Ba24Sr11ZnO36 [Pm], (011) surface | DFT (r2SCAN) | E_surf 0.4 J m-2
V5Al4 [I4/mmm] | DFT (r2SCAN) | rigidity modulus 81 GPa | Young's modulus E 202 GPa
TiAs2 [Pnnm], (010) surface | DFT (r2SCAN) | E_surf 1.0 J m-2
OsIn3 [P42/mnm] | r²SCAN+rVV10 | magnetic moment 0.0 Bohr magnetons per atom
Tl3Te2 [P-3m1] | DFT (r2SCAN) | rigidity modulus 6 GPa | Young's modulus E 17 GPa
Ba3CaNb2O9 [P-3m1] | hybrid DFT (HSE06) | calculated Eg (direct) 4.43 eV
ordered In0.75Al0.25N [Cm], H_i defect | DFT (r2SCAN) (remark: may include the filling of a band) | H–host binding energy for a single guest atom -0.74 eV
Cu8Ge3 [C2/m] | r²SCAN+rVV10, with faces that a learned potential relaxed and DFT didn't | formation energy of a 5 nm nanoparticle from MLIP-relaxed slabs (no DFT relaxation) 0.178 eV atom⁻¹
Ti2Pd5Ag4Pb [P4/mmm] | DFT (r2SCAN) | bulk modulus K 127 GPa
γ′-Fe3PtN, (211) face | DFT (r2SCAN) | E_surf 2.0 J m-2
La17TmSc6O36 [P1] | hybrid DFT (HSE06) (remark: 4f moments left out) | magnetic moment 0.0 Bohr magnetons per atom
Sc6TeO12 [R-3] | a search for surface states (r²SCAN) | calculated in-gap extent of unoccupied surface states below the bulk CBM 0.17 eV | calculated band gap narrowing due to occupied surface states 0.25 eV | calculated part of the energy gap Eg taken up by surface states 0.42 eV
Ba3TeO6 [R-3] | hybrid DFT (HSE06) | calculated Eg (direct) 5.47 eV
AuO [P21/c], V_O× defect | DFT (r2SCAN) | vacancy-induced change in total magnetic moment 0.00 μ_B
AgGa5O8 [F-43m] | DFT (r2SCAN) | atomic volume 11 Å³ per atom
Na3LiWO5 [P-1] | DFT (r2SCAN) | bulk modulus K 68 GPa
Er9Ni18Al27N [P-6m2], NM calculation | DFT (r2SCAN) | ρ 6.58 g/cm^3 | N(EF) 0.37 per eV per atom
YPd5Sn [P4/mmm] | r²SCAN+rVV10 | rigidity modulus 50 GPa | Young's modulus E 134 GPa
olivine-type Ca2GeS4 | hybrid DFT (HSE06) | magnetic moment 0.0 Bohr magnetons per atom
AgHg2AlTe4 [Pmn21] | HSE06+D3 | calculated Eg (direct) 1.14 eV | calculated band gap in the presence of spin-orbit coupling 0.89 eV | ρ 6.95 g/cm^3 | signed distance to the hull of all other phases (positive above) 7 meV/atom
Nd5Tl2Te2 [Cmce] | r²SCAN+rVV10 | ρ 8.25 g/cm^3 | signed distance to the hull of all other phases (positive above) 5 meV/atom | N(EF) 0.61 per eV per atom
Nb5In [C2/m], (11-2) face | DFT (r2SCAN) | WF 4.3 eV
ordered Mg0.2Zn0.8O [P3m1] | DFT (r2SCAN) | atomic volume 12 Å³ per atom
Pt3Sn2 [Pnma], (100) face | DFT (r2SCAN) | WF 4.5 eV
Hf5ZrN6 [C2/m], dilute Ca solute | DFT (r2SCAN) | solution energy of Ca relative to its pure element -1.87 eV | dissolution energy of calcium at saturation -0.13 eV | Ca solute misfit volume ΔV 2.5 Å³
chalcopyrite magnesium germanium diarsenide, (110) face | DD-RSH-CAM, as a correction to r²SCAN | DD-RSH-CAM electron affinity 3.73 eV | IP (DD-RSH-CAM, most stable surface) 5.42 eV
C2ONSF [Pca21] | hybrid DFT (HSE06) | calculated bandgap energy 4.7 eV
CaV3O5 [Cmcm] | DFT (r2SCAN) | formation energy from the elements -2.7 eV atom⁻¹
Mg3BeSe4 [I-42m] | r²SCAN+rVV10 | magnetic moment 0.0 Bohr magnetons per atom
Y7RhV8O32 [I-4], (100) face | DFT (r2SCAN) (remark: perhaps lowered by a distortion) | E_surf 1.3 J m-2
TiFeB3 [Cmcm], (131) face | PET-MAD, on structures that it relaxed and DFT didn't (remark: on (131), with the saddle 0.54 eV below the gas) | H2O dissociation barrier starting from the gas-phase molecule, with energies and relaxed structures from a machine-learned interatomic potential 0.00 eV
Nb2SeF14 [P21/c], (100) face | r²SCAN+rVV10 | valence band maximum below the vacuum level 10.4 eV